According to r2SCAN+rVV10, the reaction Ru(tmm)(CO)3 → RuC7H6O3* (in which its C bonds to the surface's O; Ru(tmm)(CO)3 = tricarbonyl(trimethylenemethane)ruthenium) on bare amorphous HfO2 (1.19 nm² cell) (remark: this method missed its lab check on barriers; one patch of a glass that a learned potential made) has a TS energy relative to separated reactants of -0.92 eV.